* SrNiPdAs2 (space group P4/nmm): r²SCAN unscreened intraband plasma energy 4.02 eV, smallest principal value of unscreened ħω_p 1.52 eV, energy of the lowest plasmon mode 15.40 eV, LSPR quality factor −ε′/ε″ (λ = 633 nm) 0.69, fraction of incident sunlight absorbed by an opaque specimen 42 %, daylight transmission at 10 nm thickness 50 %
* Ba3In3Sn8 (space group Immm): r²SCAN unscreened intraband plasma energy 3.83 eV, smallest principal value of unscreened ħω_p 2.95 eV, energy of the lowest plasmon mode 11.12 eV, LSPR quality factor −ε′/ε″ (λ = 633 nm) 0.45, fraction of incident sunlight absorbed by an opaque specimen 33 %, daylight transmission at 10 nm thickness 22 %
* Mg$_{2}$AgIn (space group P4/mmm): r²SCAN unscreened intraband plasma energy 8.05 eV, smallest principal value of unscreened ħω_p 7.96 eV, energy of the lowest plasmon mode 10.76 eV, LSPR quality factor −ε′/ε″ (λ = 633 nm) 1.4, fraction of incident sunlight absorbed by an opaque specimen 15 %, daylight transmission at 10 nm thickness 20 %
* ordered Mg$_{0.5}$Zn$_{2.5}$Rh$_{2}$ (space group C2/m): r²SCAN unscreened intraband plasma energy 4.60 eV, smallest principal value of unscreened ħω_p 4.05 eV, energy of the lowest plasmon mode 13.39 eV, LSPR quality factor −ε′/ε″ (λ = 633 nm) 0.18, fraction of incident sunlight absorbed by an opaque specimen 41 %, daylight transmission at 10 nm thickness 24 %
* AlTi$_{7}$N$_{8}$ (space group Fm-3m): r²SCAN unscreened intraband plasma energy 5.68 eV, energy of the lowest plasmon mode 2.62 eV, transparency bandwidth above the plasmon resonance 0.00 eV, LSPR quality factor −ε′/ε″ (λ = 633 nm) 2.5, fraction of incident sunlight absorbed by an opaque specimen 29 %, daylight transmission at 10 nm thickness 72 %
* LaMgZn$_{2}$ (space group Fm-3m): r²SCAN unscreened intraband plasma energy 5.06 eV, energy of the lowest plasmon mode 12.37 eV, interband transition threshold 0.44 eV, LSPR quality factor −ε′/ε″ (λ = 633 nm) 0.54, fraction of incident sunlight absorbed by an opaque specimen 39 %, daylight transmission at 10 nm thickness 26 %
* HfZr$_{2}$Cu$_{3}$Al$_{3}$ (space group Amm2): r²SCAN unscreened intraband plasma energy 1.97 eV, smallest principal value of unscreened ħω_p 1.88 eV, energy of the lowest plasmon mode 15.75 eV, fraction of incident sunlight absorbed by an opaque specimen 42 %, daylight transmission at 10 nm thickness 20 %, width of the hyperbolic frequency range 0.00 eV
* Ta4AuGaC2 (space group P-6m2): r²SCAN unscreened intraband plasma energy 3.88 eV, smallest principal value of unscreened ħω_p 1.84 eV, energy of the lowest plasmon mode 19.83 eV, LSPR quality factor −ε′/ε″ (λ = 633 nm) 0.01, fraction of incident sunlight absorbed by an opaque specimen 43 %, daylight transmission at 10 nm thickness 23 %
* InCrSeF$_{2}$ (space group P4/mmm): r²SCAN unscreened intraband plasma energy 5.39 eV, smallest principal value of unscreened ħω_p 2.91 eV, energy of the lowest plasmon mode 9.43 eV, LSPR quality factor −ε′/ε″ (λ = 633 nm) 1.2, fraction of incident sunlight absorbed by an opaque specimen 45 %, daylight transmission at 10 nm thickness 80 %
* La$_{2}$Zn$_{4}$Ga$_{3}$Si (space group P-4m2): r²SCAN unscreened intraband plasma energy 3.86 eV, smallest principal value of unscreened ħω_p 3.21 eV, energy of the lowest plasmon mode 13.40 eV, fraction of incident sunlight absorbed by an opaque specimen 38 %, daylight transmission at 10 nm thickness 17 %, width of the hyperbolic frequency range 0.00 eV
* PdCu$_{2}$ (space group I4/mmm): r²SCAN unscreened intraband plasma energy 6.72 eV, smallest principal value of unscreened ħω_p 6.45 eV, LSPR quality factor −ε′/ε″ (λ = 633 nm) 0.58, fraction of incident sunlight absorbed by an opaque specimen 32 %, daylight transmission at 10 nm thickness 28 %, width of the hyperbolic frequency range 0.00 eV
* NaBaAs2 (space group Pnma): r²SCAN+rVV10 unscreened intraband plasma energy 3.81 eV, smallest principal value of unscreened ħω_p 0.72 eV, energy of the lowest plasmon mode 1.94 eV, transparency bandwidth above the plasmon resonance 0.00 eV, fraction of incident sunlight absorbed by an opaque specimen 63 %, daylight transmission at 10 nm thickness 61 %
* CaNiSb (space group I4$_{1}$md): r²SCAN unscreened intraband plasma energy 3.72 eV, energy of the lowest plasmon mode 13.42 eV, LSPR quality factor −ε′/ε″ (λ = 633 nm) 0.57, fraction of incident sunlight absorbed by an opaque specimen 51 %, daylight transmission at 10 nm thickness 49 %, width of the hyperbolic frequency range 0.00 eV
* YInGaSn (space group Pmmm): r²SCAN unscreened intraband plasma energy 6.39 eV, smallest principal value of unscreened ħω_p 5.90 eV, energy of the lowest plasmon mode 13.29 eV, LSPR quality factor −ε′/ε″ (λ = 633 nm) 0.47, fraction of incident sunlight absorbed by an opaque specimen 28 %, daylight transmission at 10 nm thickness 16 %
* Cu3Ag (space group Cmmm): r²SCAN unscreened intraband plasma energy 8.74 eV, smallest principal value of unscreened ħω_p 8.54 eV, energy of the lowest plasmon mode 8.93 eV, LSPR quality factor −ε′/ε″ (λ = 633 nm) 1.7, fraction of incident sunlight absorbed by an opaque specimen 18 %, daylight transmission at 10 nm thickness 44 %
* Ta2V3Sn (space group P63/mmc): r²SCAN unscreened intraband plasma energy 2.85 eV, smallest principal value of unscreened ħω_p 2.72 eV, energy of the lowest plasmon mode 8.06 eV, LSPR quality factor −ε′/ε″ (λ = 633 nm) 0.13, fraction of incident sunlight absorbed by an opaque specimen 40 %, daylight transmission at 10 nm thickness 20 %
* orthorhombic La2AuN (space group Pnma): r²SCAN+rVV10 unscreened intraband plasma energy 1.95 eV, smallest principal value of unscreened ħω_p 1.52 eV, energy of the lowest plasmon mode 11.35 eV, fraction of incident sunlight absorbed by an opaque specimen 53 %, daylight transmission at 10 nm thickness 58 %, width of the hyperbolic frequency range 0.00 eV
* Mn$_{3}$Co (space group P4/mmm): r²SCAN unscreened intraband plasma energy 3.65 eV, smallest principal value of unscreened ħω_p 3.52 eV, energy of the lowest plasmon mode 14.64 eV, fraction of incident sunlight absorbed by an opaque specimen 46 %, daylight transmission at 10 nm thickness 16 %, width of the hyperbolic frequency range 0.00 eV
* Cu$_{8}$Ge$_{2}$Si (space group Immm): r²SCAN unscreened intraband plasma energy 6.01 eV, smallest principal value of unscreened ħω_p 5.44 eV, energy of the lowest plasmon mode 16.59 eV, LSPR quality factor −ε′/ε″ (λ = 633 nm) 0.56, fraction of incident sunlight absorbed by an opaque specimen 33 %, daylight transmission at 10 nm thickness 37 %
* Ca$_{2}$Cu$_{2}$Zn (space group C2/c): r²SCAN unscreened intraband plasma energy 4.00 eV, smallest principal value of unscreened ħω_p 3.63 eV, energy of the lowest plasmon mode 11.01 eV, LSPR quality factor −ε′/ε″ (λ = 633 nm) 1.2, fraction of incident sunlight absorbed by an opaque specimen 26 %, daylight transmission at 10 nm thickness 40 %
* Sc3Au2In (space group P-3m1): r²SCAN unscreened intraband plasma energy 2.91 eV, smallest principal value of unscreened ħω_p 2.50 eV, energy of the lowest plasmon mode 12.06 eV, fraction of incident sunlight absorbed by an opaque specimen 47 %, daylight transmission at 10 nm thickness 31 %, width of the hyperbolic frequency range 0.00 eV
* Sr4Pd3Si (space group Pmm2): r²SCAN unscreened intraband plasma energy 2.84 eV, smallest principal value of unscreened ħω_p 1.43 eV, energy of the lowest plasmon mode 6.83 eV, fraction of incident sunlight absorbed by an opaque specimen 50 %, daylight transmission at 10 nm thickness 38 %, width of the hyperbolic frequency range 0.00 eV
* Sr$_{3}$Pd$_{4}$In$_{4}$ (space group I-43m): r²SCAN unscreened intraband plasma energy 2.78 eV, energy of the lowest plasmon mode 9.41 eV, LSPR quality factor −ε′/ε″ (λ = 633 nm) 0.73, fraction of incident sunlight absorbed by an opaque specimen 36 %, daylight transmission at 10 nm thickness 41 %, avg. Im ε$_{inter}$ for λ from 800 to 2500 nm 52
* ordered Mg$_{0.625}$Hg$_{0.375}$ (space group P6$_{3}$/mcm): r²SCAN unscreened intraband plasma energy 5.35 eV, smallest principal value of unscreened ħω_p 5.15 eV, energy of the lowest plasmon mode 10.13 eV, LSPR quality factor −ε′/ε″ (λ = 633 nm) 1.2, fraction of incident sunlight absorbed by an opaque specimen 19 %, daylight transmission at 10 nm thickness 18 %
* Ca3Ni3Ga8 (space group Immm): r²SCAN unscreened intraband plasma energy 3.68 eV, smallest principal value of unscreened ħω_p 3.06 eV, energy of the lowest plasmon mode 14.00 eV, LSPR quality factor −ε′/ε″ (λ = 633 nm) 0.14, fraction of incident sunlight absorbed by an opaque specimen 41 %, daylight transmission at 10 nm thickness 24 %
* CaZn$_{3}$Si (space group Imma): r²SCAN unscreened intraband plasma energy 4.80 eV, smallest principal value of unscreened ħω_p 4.24 eV, energy of the lowest plasmon mode 13.27 eV, fraction of incident sunlight absorbed by an opaque specimen 42 %, daylight transmission at 10 nm thickness 23 %, width of the hyperbolic frequency range 0.00 eV
* BaMg$_{2}$PdGa (space group P4/mmm): r²SCAN unscreened intraband plasma energy 2.86 eV, smallest principal value of unscreened ħω_p 2.73 eV, energy of the lowest plasmon mode 10.29 eV, fraction of incident sunlight absorbed by an opaque specimen 51 %, daylight transmission at 10 nm thickness 20 %, width of the hyperbolic frequency range 0.00 eV
* SrMg11Pd (space group C2/m): r²SCAN unscreened intraband plasma energy 4.90 eV, smallest principal value of unscreened ħω_p 4.65 eV, energy of the lowest plasmon mode 10.72 eV, LSPR quality factor −ε′/ε″ (λ = 633 nm) 1.4, fraction of incident sunlight absorbed by an opaque specimen 20 %, daylight transmission at 10 nm thickness 27 %
* Y$_{3}$Mg$_{4}$Cu$_{2}$ (space group C2/m): r²SCAN unscreened intraband plasma energy 3.42 eV, smallest principal value of unscreened ħω_p 2.99 eV, energy of the lowest plasmon mode 11.67 eV, LSPR quality factor −ε′/ε″ (λ = 633 nm) 0.52, fraction of incident sunlight absorbed by an opaque specimen 35 %, daylight transmission at 10 nm thickness 31 %
* Ca$_{3}$Pt$_{7}$Ga$_{2}$ (space group R-3m): r²SCAN unscreened intraband plasma energy 3.05 eV, smallest principal value of unscreened ħω_p 2.82 eV, energy of the lowest plasmon mode 12.01 eV, LSPR quality factor −ε′/ε″ (λ = 633 nm) 0.27, fraction of incident sunlight absorbed by an opaque specimen 37 %, daylight transmission at 10 nm thickness 23 %
* Sr3In2 (space group C2/c): r²SCAN unscreened intraband plasma energy 2.25 eV, smallest principal value of unscreened ħω_p 2.07 eV, energy of the lowest plasmon mode 9.99 eV, LSPR quality factor −ε′/ε″ (λ = 633 nm) 0.50, fraction of incident sunlight absorbed by an opaque specimen 44 %, daylight transmission at 10 nm thickness 42 %
* YMn6Ga2Sn4 (space group P6/mmm): r²SCAN unscreened intraband plasma energy 3.78 eV, smallest principal value of unscreened ħω_p 3.30 eV, energy of the lowest plasmon mode 14.72 eV, LSPR quality factor −ε′/ε″ (λ = 633 nm) 0.23, fraction of incident sunlight absorbed by an opaque specimen 39 %, daylight transmission at 10 nm thickness 26 %